r2SCAN meta-GGA run on In2Ti5N3 (space group R-3m), (10-11) surface, ending in In over Ti, Ti, N, N and Ti and, on the other side, ending in Ti over N, In, Ti and Ti finished: mean surface energy γ = 1.69 J/m², azimuthally averaged mean surface stress (tensile > 0) = 2.5 N/m
r2SCAN meta-GGA run on Nb6SbTe(110) surface (space group Pm-3), terminated by SbTe over 2 Nb and, on the other side, terminated by 2 Nb over 2 Nb and 2 Nb finished: mean surface energy γ = 1.89 J/m², azimuthally averaged mean surface stress (tensile > 0) = 2.6 N/m
r2SCAN+rVV10 run on Ag2GaAlTe4(110) surface (space group I-4), terminated by Te over AgAl and, on the other side, terminated by Te over AgGa finished: mean surface energy γ = 0.42 J/m², azimuthally averaged mean surface stress (tensile > 0) = 0.7 N/m
r2SCAN meta-GGA run on cubic perovskite SrCoO3 (space group Pm-3m), (100) surface, ending in CoO2 over SrO and, on the other side, ending in SrO over CoO2 finished: mean surface energy γ = 1.03 J/m², azimuthally averaged mean surface stress (tensile > 0) = 1.7 N/m
r2SCAN meta-GGA run on Pd3Pt2Ag(100) surface (space group P4/mmm), terminated by Pt (out of Pt2Ag) over 2 Pd (out of 3 Pd) and Pt2Ag and, on the other side, terminated by Pd (out of 3 Pd) over PtAg (out of Pt2Ag) and 3 Pd finished: mean surface energy γ = 1.75 J/m², azimuthally averaged mean surface stress (tensile > 0) = 2.1 N/m
r2SCAN meta-GGA run on La3Rh4Sn13(100) surface (space group Pm-3n), terminated by 2 Sn over 2 Sn and LaRh4 and, on the other side, terminated by La2Sn5 over 2 Sn finished: mean surface energy γ = 0.89 J/m², azimuthally averaged mean surface stress (tensile > 0) = 1.0 N/m
r2SCAN meta-GGA run on Ca2Fe9O13 (space group C2/m), (001) surface, ending in O over Fe and, on the other side, ending in CaO over O finished: mean surface energy γ = 1.45 J/m², azimuthally averaged mean surface stress (tensile > 0) = -0.9 N/m
r2SCAN meta-GGA run on HfFeSi2(010) surface (space group Immm), terminated by Si over Hf2Fe3 and, on the other side, terminated by HfSi4 over Si finished: mean surface energy γ = 2.16 J/m², azimuthally averaged mean surface stress (tensile > 0) = 2.7 N/m
r2SCAN meta-GGA run on B2 YIn (space group Pm-3m), (111) surface, ending in Y over In and, on the other side, ending in In over Y finished: mean surface energy γ = 1.10 J/m², azimuthally averaged mean surface stress (tensile > 0) = 1.1 N/m
r2SCAN meta-GGA run on BaBiO3 (space group Pm-3m), (100) surface, ending in BaO over BiO2 and, on the other side, ending in BiO2 over BaO finished: mean surface energy γ = 0.74 J/m², azimuthally averaged mean surface stress (tensile > 0) = 1.3 N/m
r2SCAN meta-GGA run on Ba7Ir6O19(111) surface (space group C2/m), terminated by O over Ba and, on the other side, terminated by Ba over O finished: mean surface energy γ = 0.83 J/m², azimuthally averaged mean surface stress (tensile > 0) = 1.0 N/m
r2SCAN meta-GGA run on WMo(101) surface (space group P4/nmm), terminated by 2 Mo over WMo and, on the other side, terminated by WMo over 2 W finished: mean surface energy γ = 3.45 J/m², azimuthally averaged mean surface stress (tensile > 0) = 1.6 N/m
r2SCAN meta-GGA run on La4O4Se2S(010) surface (space group Amm2), terminated by S (out of La4O4Se2S) over La4O4S (out of La4O4Se2S) and La4O4Se2S and, on the other side, terminated by 2 Se (out of La4O4Se2S) over La4O4Se2 (out of La4O4Se2S) and La4O4Se2S finished: mean surface energy γ = 0.99 J/m², ESS − EV (filled surface states) = 0.43 eV, azimuthally averaged mean surface stress (tensile > 0) = 0.6 N/m
r2SCAN meta-GGA run on LaY2TaO7(001) surface (space group Cmcm), terminated by Y2O3 over 2 O and, on the other side, terminated by 2 O over LaTa finished: mean surface energy γ = 1.28 J/m², ESS − EV (filled surface states) = 0.63 eV, azimuthally averaged mean surface stress (tensile > 0) = 0.9 N/m
r2SCAN meta-GGA run on Ag3Cu3P2S8(010) surface (space group P1), terminated by S over Cu2S and, on the other side, terminated by 2 S over AgCu finished: mean surface energy γ = 0.20 J/m², azimuthally averaged mean surface stress (tensile > 0) = 0.3 N/m
r2SCAN meta-GGA run on Al8Si(100) surface (space group I4/mmm), terminated by 3 Al over 3 Al and, on the other side, terminated by Al2Si over 3 Al finished: mean surface energy γ = 0.99 J/m², azimuthally averaged mean surface stress (tensile > 0) = 0.8 N/m